Computed values

[r²SCAN] Ti2NbZn (space group P4/mmm): cell length a = 4.063 Å, c-axis length = 3.940 Å
[r²SCAN] tetragonal AlHg2AgTe4 (space group I-42m, tetragonal), substitutional In on the Hg site, 6.25% In doping: cell length a = 6.481 Å, c-axis length = 12.65 Å, doped-site bond distance d_avg, averaged over the 4 nearest neighbours = 2.861 Å, relative variation of the volume per atom = 0.565 %
[r²SCAN] Ta2Rh3 (space group Fdd2): cell length a = 9.435 Å, cell length b = 13.17 Å, c-axis length = 4.958 Å, theoretical density = 14.46 g/cm^3, average nearest-neighbor distance = 2.603 Å, minimum interatomic distance = 2.599 Å
[r²SCAN] trigonal Ni2ScB (space group P3_212, trigonal), substitutional Pt on the Ni site, site fraction 1/18: cell length a = 4.865 Å, c-axis length = 7.140 Å, doped-site bond distance d_avg, averaged over the 2 nearest neighbours = 2.052 Å, relative variation of the volume per atom = 1.404 %
[r²SCAN] Sc2IrAg (space group P4/mmm), Ru substituting for Ir, 1 in 8: cell length a = 4.699 Å, c-axis length = 3.248 Å, doped-site bond distance d_avg, averaged over the 14 nearest neighbours = 3.037 Å, relative variation of the volume per atom = -0.074 %
[PBEsol] trigonal Co7Ge2Si2 (space group P3m1, trigonal): cell length a = 3.869 Å, c-axis length = 9.684 Å
[r²SCAN] trigonal Cu7Pt4Rh (space group P-3m1, trigonal), substitutional Ag on the Pt site (site 1 of 2), 6.25% Ag doping: cell length a = 2.691 Å, c-axis length = 25.29 Å, doped-site bond distance d_avg, averaged over the 12 nearest neighbours = 2.689 Å, relative variation of the volume per atom = 0.191 %
[HSE06] alpha-SnS, substitutional Se on the Sn site, site fraction 1/16: cell length a = 11.33 Å, cell length b = 3.840 Å, c-axis length = 4.816 Å, doped-site bond distance d_avg, averaged over the 3 nearest neighbours = 2.473 Å, relative variation of the volume per atom = 3.364 %
[PBEsol] PuRh2Si2 (space group I4/mmm), Al substituting for Si, 1 in 10 (remark: not the ground state): cell length a = 4.012 Å, c-axis length = 10.09 Å, doped-site bond distance d_avg, averaged over the 5 nearest neighbours = 2.449 Å, relative variation of the volume per atom = 0.929 %
[r²SCAN] orthorhombic PtIr3Y2Si4 (space group C222, orthorhombic), substitutional Sn on the Si site (site 3 of 3), site fraction 1/12: cell length a = 5.798 Å, cell length b = 5.838 Å, c-axis length = 10.07 Å, doped-site bond distance d_avg, averaged over the 5 nearest neighbours = 2.634 Å, relative variation of the volume per atom = 2.225 %
[r²SCAN] L12 Al3Sc (space group Pm-3m, cubic): cell length a = 4.085 Å; vs experiment: a = 4.1 Å (Cu3Au type)
[r²SCAN] Y5TiN6 (space group C2/m), O substituting for N (site 1 of 2), 1 in 18: cell length a = 5.873 Å, cell length b = 10.11 Å, c-axis length = 5.860 Å, doped-site bond distance d_avg, averaged over the 6 nearest neighbours = 2.442 Å, relative variation of the volume per atom = 0.064 %
[r²SCAN] orthorhombic In2RuMg (space group Cmcm, orthorhombic): cell length a = 3.445 Å, cell length b = 10.49 Å, c-axis length = 8.679 Å
[r²SCAN] orthorhombic CdPb4S5 (space group Immm, orthorhombic): cell length a = 4.116 Å, cell length b = 5.929 Å, c-axis length = 20.81 Å
[r²SCAN+D3(BJ)] trigonal SnZr4Se5Te5 (space group P3m1, trigonal): cell length a = 3.896 Å, c-axis length = 32.44 Å
[r²SCAN] orthorhombic Cu2GeS3 (space group Cmc2_1, orthorhombic), substitutional In on the Ge site, site fraction 1/6: cell length a = 11.16 Å, cell length b = 6.451 Å, c-axis length = 6.191 Å, doped-site bond distance d_avg, averaged over the 4 nearest neighbours = 2.458 Å, relative variation of the volume per atom = 1.497 %
[r²SCAN] LaAg6Al2 (space group P4/mmm): cell length a = 4.548 Å, c-axis length = 8.584 Å
[r²SCAN] β-Ge3N4 (space group P63/m), Ti substituting for Ge, 1 in 12: cell length a = 8.053 Å, c-axis length = 3.097 Å, doped-site bond distance d_avg, averaged over the 4 nearest neighbours = 1.893 Å, relative variation of the volume per atom = 1.179 %
[r²SCAN] tetragonal Pd2CoFeP2 (space group P-4m2, tetragonal), substitutional Li on the Pd site, site fraction 1/8: cell length a = 3.602 Å, c-axis length = 5.778 Å, average distance from the dopant site to its nearest neighbor = 2.487 Å, relative variation of the volume per atom = -0.184 %
[r²SCAN] tetragonal GaCuSiSe4 (space group I-4, tetragonal): cell length a = 5.628 Å, c-axis length = 10.28 Å
[r²SCAN] ScGa3Al3N7 (space group R3m), Si substituting for Ga (site 1 of 3), 8.33% Si: cell length a = 2.949 Å, c-axis length = 50.73 Å, doped-site bond distance d_avg, averaged over the 6 nearest neighbours = 1.976 Å, relative variation of the volume per atom = -0.948 %
[r²SCAN] tetragonal HfGeSe (space group P4/nmm, tetragonal), substitutional Cl on the Se site, site fraction 1/16: cell length a = 3.705 Å, c-axis length = 8.229 Å, doped-site bond distance d_avg, averaged over the 5 nearest neighbours = 2.876 Å, relative variation of the volume per atom = -0.047 %
[r²SCAN] monoclinic K2BF6 (space group Cm, monoclinic): cell length a = 9.853 Å, cell length b = 5.271 Å, c-axis length = 5.048 Å, theoretical density = 2.573 g/cm^3, average nearest-neighbor distance = 1.820 Å, ∠(a, c) of the conventional cell = 91.94 °
[r²SCAN] hexagonal Zn2MgS3 (space group P6_3mc, hexagonal): cell length a = 3.869 Å, c-axis length = 19.05 Å
[r²SCAN] Cd6SSe3Te2 (space group Pm): cell length a = 7.629 Å, cell length b = 4.407 Å, c-axis length = 10.80 Å
[r²SCAN] orthorhombic Zn2Hg3Te5 (space group F222, orthorhombic), substitutional Cu on the Zn site, site fraction 1/6: cell length a = 6.332 Å, cell length b = 6.334 Å, c-axis length = 32.12 Å, doped-site bond distance d_avg, averaged over the 4 nearest neighbours = 2.584 Å, relative variation of the volume per atom = -1.052 %
[PBEsol] monoclinic Pt2IrRuLa8 (space group P2/m, monoclinic), substitutional Au on the Pt site, site fraction 1/8: cell length a = 6.705 Å, cell length b = 8.492 Å, c-axis length = 6.811 Å, doped-site bond distance d_avg, averaged over the 6 nearest neighbours = 3.017 Å, relative variation of the volume per atom = 0.144 %
[r²SCAN] RuRh2CoAl4 (space group C2/m): cell length a = 7.208 Å, cell length b = 4.159 Å, c-axis length = 7.213 Å, theoretical density = 7.716 g/cm^3, average nearest-neighbor distance = 2.511 Å, average distance d_avg from Ru to the 8 nearest atoms = 2.558 Å
[PBEsol] orthorhombic NiCo4 (space group Immm, orthorhombic): cell length a = 2.443 Å, cell length b = 3.486 Å, c-axis length = 12.22 Å, theoretical density = 9.396 g/cm^3, average nearest-neighbor distance = 2.433 Å, minimum interatomic distance = 2.431 Å
[r²SCAN] monoclinic Al4Ga4AsSb7 (space group Cm, monoclinic), substitutional Mg on the Al site (site 4 of 4), site fraction 1/12: cell length a = 14.33 Å, cell length b = 4.311 Å, c-axis length = 14.97 Å, doped-site bond distance d_avg, averaged over the 4 nearest neighbours = 2.723 Å, relative variation of the volume per atom = 0.490 %
[r²SCAN] monoclinic TaSrBa2O6 (space group P2_1/c, monoclinic): cell length a = 6.158 Å, cell length b = 6.146 Å, c-axis length = 10.57 Å
[r²SCAN] triclinic Zn3Sb2 (space group P-1, triclinic), substitutional Te on the Sb site (site 2 of 2), site fraction 1/12: cell length a = 4.440 Å, cell length b = 7.599 Å, c-axis length = 8.622 Å, doped-site bond distance d_avg, averaged over the 6 nearest neighbours = 2.921 Å, relative variation of the volume per atom = -0.472 %